Computed values

r2SCAN run on non-crystalline InGaZnO4 formed by cooling at 3 kelvin per picosecond, Ga atom (bonded to 5 O; 3.26 Å from the defect) at interstitial H (charge -1; as a hydroxyl; nearest metals Zn at 2.4 Å, Ga at 2.5 Å, In at 2.6 Å, In at 2.7 Å and Zn at 3.0 Å) (remark: such values missed their lab check; a learned potential made the glass; it may ionize in a larger cell; metals trap two of the electrons, and in HSE06 such forms are almost never as stable as charge +1; includes a lasting rearrangement of the glass) finished: quadrupole coupling C_Q of ⁷¹Ga = -19.6 MHz, field-gradient asymmetry η = 0.20